DFT results

the Al2BeTe4 (001) surface [I-42m] was studied in HSE06, with the vacuum from r2SCAN+rVV10, where its ionisation energy by HSE06 equals 5.57 eV and its electron affinity by HSE06 at the most stable face equals 3.34 eV.
As6Ni7Pb4 [R-3m] was studied in r²SCAN, where its density equals 9.20 g/cm³, its energy above competing phases equals 39 meV/atom, its cohesive energy equals 3.79 eV/atom and its states at Fermi level equals 0.50 per eV per atom.
Within r²SCAN, B2BeIr5Sc2 [P4/mbm] is found to have a net moment of 0.00 μB/atom.
Pd/Rh/Au(111) at −1% strain was studied in RPBE, where its d-band centre equals -1.87 eV.
Within the study of a defect (r2SCAN+rVV10, against HSE06's band edges), interstitial H in RbI3 [Pnma] is found to have a defect's formation energy in mid-gap, under the growth that favours it of 1.46 eV.
ThNi2Sn2 [P4/nmm] was studied in r²SCAN, where its net moment equals 0.00 μB/atom.
S2SrY [R-3m] (compare: mixture) was studied in PBEsol, where its volume in PBEsol equals 22.89 Å³ per atom and its formation energy in PBEsol equals -2.153 eV per atom.
Within r2SCAN+rVV10, ZrSiO4 [I41/amd] is found to have a net moment of 0.00 μB/atom.